Simulation summary

formula	case	functional	remark	result
β-Si$_{3}$N$_{4}$ (0001) facet functionalized with NH$_{2}$ at 6.0/nm² and NH at 6.0/nm²	Mo atom (in C10H24MoN3; bonded to 3 N, and to N of the surface) of the adsorbed product of the step N-H* + Mo(NtBu)2(NMe2)2 → N-Mo(NtBu)2(NMe2)* + HNMe2, adsorbate coverage of 0.67 per nm²	HSE06 ΔSCF on r²SCAN+rVV10 geometries	not checked against measurements; the product may have lower forms; less sure for a transition metal in a compound	core-level Mo 3d5/2 binding-energy shift (relative to Mo bonded to 4 N in gaseous Mo(NtBu)2(NMe2)2) -0.74 eV
monoclinic ZrO$_{2}$, space group P21/c, doped with nickel (6.25% of cation sites) and containing 3.12% compensating oxygen vacancies	σ = 0, single SQS configuration, Zr$_{30}$Ni$_{2}$O$_{62}$	DFT-PBEsol	-	mean static permittivity (at fixed strain) 19.9; lowest principal static permittivity (at fixed strain) 16.7; middle principal static permittivity (at fixed strain) 20.8; highest principal static permittivity (at fixed strain) 22.1